First-principles data

amorphous Si3N4 with 4.3 NH2 and 4.3 NH per 100 Å² of surface, reaction [C4H10N]H* + RuO4 → [C4H10N]ORuO2(OH)* at a full inhibitor layer of butylamine (bound by BuNH2 → C4H11N*; 1.7 per nm²), supercell area of 1.16 nm² by r2SCAN+rVV10 (remark: not checked against measurements; its edge-sharing tetrahedra may be unusually reactive; one patch of a glass that a learned potential made; the slab has a lower form) => ΔE_TS (vs. separated reactants) -0.28 eV, ΔE_rxn (separated reactants → adsorbed products) -2.32 eV